Computed values

DFT-HSE06 predicts that S substituting for C in Ti2AlC MAX phase (space group P63/mmc) (1 in 8) has a near-Fermi-level density of states (DOS, window half-width ≈ 0.4 eV) of 0.320 states/eV per atom.

DFT-r2SCAN gives a vanadium-on-cadmium substitution in Cd₂GeAs₄ (space group No. 62) (on 1 of 8 sublattice sites) a length of lattice vector a of 7.118 Å, a length of lattice vector b of 7.474 Å, a lattice parameter c of 12.72 Å, an average bond length at the dopant site (4 nearest neighbors) of 2.615 Å and a per-atom volume change ΔV/V_0 of -2.592 %.